DFT results

Li9SbAs2 (Immm) | hybrid DFT (HSE06) | mean atomic volume 15 Å3/atom
AcGaO3 (actinium gallium oxide) (R-3c) | hybrid DFT (HSE06) | computed minimum direct band gap 5.03 eV | mass density 9.35 g cm⁻³